## neutral Rb atom interacting with a neutral Hg atom in vacuum, lowest electronic state found, classical scattering by the repulsive part of the potential, by centre-of-mass energy
scalar-relativistic MP2 results
remark: not checked against measurements
momentum-transfer cross section (at 100 eV): 5.41 Å²
momentum-transfer cross section (at 300 eV): 3.44 Å²
momentum-transfer cross section (at 1000 eV): 1.97 Å²
momentum-transfer cross section (at 3000 eV): 1.08 Å²

## dissociation of adsorbed MoO(NH$_3$)Cl$_2$ into adsorbed MoO(NH$_2$)Cl$_2$ and H on Mo/N-terminated β-Mo$_2$N(001)
harmonic transition-state theory on r2SCAN+rVV10//rev-vdW-DF2 results
remark: the same calculation in rev-vdW-DF2 missed its lab check on barriers
log10 of the forward rate constant in s⁻¹ (200 °C): 4.9
log10 of the forward rate constant in s⁻¹ (300 °C): 6.1
log10 of the forward rate constant in s⁻¹ (400 °C): 6.9
log10 of the backward rate constant in s⁻¹ (300 °C, per site at unit coverages): -3.5

## amorphous Si$_3$N$_4$ surface with 4.3 NH$_2$ nm⁻² and 4.3 NH nm⁻², reaction [C5H7O2]* + MoOF4 → F* + [C5H7O2]MoOF3 at a full inhibitor layer of acetylacetone (enol) (bound by Hacac + NH2* → C5H7O2* + NH3; 3.4 per nm²), less one molecule per cell,, 1.16 nm² cell
HSE06-D3(BJ)//r2SCAN+rVV10 results
remark: not checked against measurements; an unconfirmed saddle; its edge-sharing tetrahedra may be unusually reactive; one patch of a glass that a learned potential made; the slab has a lower form
transition-state energy (relative to the separated reactants): 1.32 eV
activation barrier (from the adsorbed state): 2.46 eV

## (111) surface of germanium with one Cl atop every top-layer Ge atom, etch step (*Ge)2GeCl2 + HCl(g) → (*Ge)GeCl3 + *GeH (HCl breaking the Ge-Ge back bond; once the site has reacted with 1 HCl), 1.25 nm² cell
HSE06-D3(BJ)//r2SCAN+rVV10 results
remark: r2SCAN+rVV10 missed its lab check on barriers; a barrierless path may exist; a higher saddle may lie on the way; includes the strain of a crowded layer; other bonds change too; the saddle covers only a later part of the step
activation barrier (from the adsorbed state): 1.44 eV
transition-state energy (relative to the separated reactants): 1.26 eV
overall barrier (largest rise from any state to a later one): 1.44 eV